Calculated properties

At the r2SCAN meta-GGA level, a Ga atom (with a share of the trapped electrons; neighbours O at 1.90, 1.91 and 1.95 Å; nearest metal Zn at 2.36 Å; 3.81 Å from the defect) at an O vacancy holding one H (charge -1; as H on metal; the missing O was bonded to 2 In, 1 Ga and 1 Zn; nearest metals Ga at 1.8 Å, In at 1.9 Å, Zn at 2.6 Å, In at 3.0 Å and Ga at 3.6 Å) in amorphous In-Ga-Zn oxide (In:Ga:Zn = 1:3:2) (remark: not checked against measurements; a learned potential made the glass; it may ionize in a larger cell; metals trap two of the electrons, and in HSE06 such forms are almost never as stable as charge +1; without the cell's charged background, about 0.2 eV higher per unit of positive charge; with the core hole its sign may differ) shows an initial-state Ga 1s core-level binding energy shift relative to the Ga average in the defect-free film of -0.69 eV and an initial-state contribution to the Ga 1s binding energy shift, referenced to the same atom with no defect present of -0.60 eV.
According to r2SCAN meta-GGA, a silver substitutional on carbon in hexagonal AlTi2C [P63/mmc] has a μ(Ag) of 0.0 Bohr magnetons, a relaxation volume of 12.8 Å^3, a shortest silver-aluminum distance of 2.35 angstrom and a shortest silver-titanium distance of 2.84 angstrom.
According to transition-state theory on optB88-vdW//r²SCAN+rVV10, tricarbonyl(cycloheptatriene)molybdenum adsorbed on a full inhibitor layer of acetic acid (bound by AcOH → C2H3O2* + ½ H2; 7.4 per nm²) on bare W(110) (1.48 nm² cell, gas at 10 Pa) (remark: not checked against measurements; with estimated vibrations) has a log10 θ_mol,eq (fractional, non-reactive) at 250 °C of -7.4.
At the LAK on r²SCAN geometries level, an O atom (bonded to 1 Ga and 3 Zn; 3.71 Å from the defect) at an O vacancy holding two H (charge +2; as one H on metal and a hydroxyl; the missing O was bonded to 2 Ga and 1 Zn; nearest metals Ga at 1.8 Å, Ga at 1.9 Å, Zn at 2.3 Å, Zn at 2.7 Å and Zn at 3.6 Å) in amorphous Ga-Zn oxide (Ga:Zn = 1:2) (remark: such values missed their lab check; a learned potential made the glass) shows an electric quadrupole coupling constant C_Q of the O-17 nucleus of 3.54 MHz.
At the DFT (PBEsol) level, wurtzite AlN co-doped with Zn (8.33% of cation sites) and Sn (8.33% of cation sites) (relaxed lattice parameters and positions (zero stress), one Al40Zn4Sn4N48 SQS, no configurational averaging) (remark: not checked against measurements) shows a lattice constant a of 3.156 angstrom and a lattice constant c of 5.060 angstrom.
At the PBE0-D3(BJ)/SMD//B3LYP-D4 level, the aqueous cleavage of the Zn-O bond of Zn(OH)(H2O)2-OSn(OH)3 (a cluster model of an oxide of In, Ga, Zn or Sn, such as IGZO or ITO) by water (microsolvated by 3 additional waters, hydrolysis in pure water) (remark: this method missed its lab check; the metal has fewer neighbors than in many solids, so may react far more easily than its film; the metal may hold too few waters; ωB97M-V's barriers on metals are below measured ones; forms with a further bridge, which can be much lower, were left out) shows an effective activation Gibbs energy at 25 °C (maximum rise above the lowest preceding minimum, reactants included) of 29.5 kJ mol⁻¹ and a log10 of the per-bond transition state theory rate in s⁻¹ at 25 °C in pure H2O of 7.6.
According to ωB97M-V without VV10//ωB97X-D3(BJ), gaseous Me2C=CH2 (name: isobutene) has a μ_tot of 0.56 D and a rotationally averaged electronic polarisability in the static limit of 7.86 Å^3.
At the r²SCAN+rVV10 level, bis(bis(trimethylsilyl)amido)tin adsorbed on bare Cu(111) (0.67 intact molecules per nm²) shows an adsorbate net charge from Bader analysis of 0.05 e and a ΔWF on adsorption of -0.65 eV.
At the PW6B95-D3(BJ)//ωB97X-D3(BJ) level, the gas-phase silylation TiF4 + SiH2Cl2 → Ti(SiHCl2)F3 + HF (remark: not checked against measurements) shows a H(products) − H(reactants) at 298 K of 189.9 kJ mol⁻¹.
According to HSE06 on r²SCAN geometries, a Ga atom (bonded to 4 O; 3.52 Å from the defect) at an O vacancy holding one H (charge +1; as H on metal; the missing O was bonded to 2 In and 1 Ga; nearest metals In at 1.8 Å, In at 2.0 Å, Ga at 2.8 Å, In at 3.6 Å and Ga at 3.7 Å) in amorphous InGaO_x (In/Ga = 1/1) (remark: such values missed their lab check; a learned potential made the glass; includes a lasting rearrangement of the glass) has a NQCC C_Q for Ga-71 of -4.1 MHz.
At the r2SCAN meta-GGA level, an ordered alloy with carbon at a site fraction x = 1/8 on the silicon sublattice of silicon [Fd-3m] (neutral Si7C supercell, space group P-43m, (111)[11-2] shear, all other stress components relaxed) shows a strain perpendicular to the slip plane at a shear strain of 21% of 0.1 %, a strain perpendicular to the slip plane at a shear strain of 24.5% of 0.0 %, a strain perpendicular to the slip plane at a shear strain of 26.5% of -0.2 %, a strain perpendicular to the slip plane at a shear strain of 28% of -0.3 % and a strain perpendicular to the slip plane at a shear strain of 31.5% of -0.5 %.
At the r²SCAN+rVV10 level, one NH3 molecule in organosilicate glass (SiCOH) with two methyl groups to three Si (modelled as Si27C18O45H54) (at one cell's bottleneck, centred 1.74 Å from the nearest atom of the undisturbed glass, closest contact H to H 2.08 Å) (remark: not checked against measurements; the glass is a bond-switching model; a lower path may be missing; the top is approximate, as no saddle converged) shows an ETS − E_gas for permeation (TS: highest point of the easiest path through the glass, gas: free-gas reference state) of 0.10 eV, an activation energy for diffusion, from the most stable site to the top of the easiest path through the glass of 0.62 eV and a ΔZPE (permeation barrier) of 0.07 eV.
At the DD-r²SCAN level, Hf on Al's site in α-Al2O3 [R-3c] (in its lowest form at each charge) (remark: not checked against measurements) shows a P_min (q = -1, EF at VBM), lowest principal value of the elastic dipole tensor Pij (P > 0 for expansion) of 15.3 eV, an intermediate principal component of the defect elastic dipole in charge state -1, Fermi energy at the valence-band maximum, positive for a defect that expands the host of 36.3 eV and a maximum principal elastic dipole, charge -1, EF − E_VBM = 0 (positive for expansion) of 36.3 eV.
At the r2SCAN meta-GGA level, an O atom (of a hydroxyl; neighbours Zn at 1.99 Å (which has 4 O), Zn at 2.08 Å (4 O), In at 2.35 Å (6 O); H at 0.971 Å; 0.97 Å from the defect) at interstitial H (charge -1; as a hydroxyl; nearest metals Zn at 2.4 Å, Zn at 2.5 Å, In at 2.7 Å, Zn at 2.9 Å and Zn at 3.3 Å) in amorphous oxide with a metal composition of In:Ga:Zn = 5:1:6 (remark: such values missed their lab check; a learned potential made the glass; it may ionize in a larger cell; metals trap two of the electrons, and in HSE06 such forms are almost never as stable as charge +1) shows an electric quadrupole coupling constant C_Q of the O-17 nucleus of -6.22 MHz and an asymmetry parameter η of the electric field gradient tensor of 0.10.
At the HSE06 hybrid DFT level, the nitrogen-hydrogen pair (N(O)–H(i)) in monoclinic hafnia (oxygen site having 3 hafnium neighbours, mean distance 2.08 Å, excess of spin-up over spin-down worth 1 μB at charge +3 and 0 μB at charge +2, charge +3 relaxed to a metastable form) (remark: it has rearranged away from the named sites; one charge is never the lowest (negative U); the pair isn't bound at some charges; the host also self-traps holes; such barriers missed their lab check, and real ones can be far lower) shows a classical activation energy for hole capture at charge +2, from the CC diagram of 0.11 eV.
According to r²SCAN on HSE06 geometries, the oxygen-hydrogen pair (O(N)–H(i)) in wurtzite aluminum nitride (charge +1, spin 1/2, about Cs symmetry, nucleus: N with 4 Al at 1.89 to 1.91 Å and 1 H at 2.08 Å, 2.08 Å from the atom with the most spin, mean of 2 alike) (remark: this charge is never the stable one) has a ¹⁴N quadrupole coupling constant e²qQ/h of 0.45 MHz and a net spin within the atom's Voronoi cell of 0.087 electrons.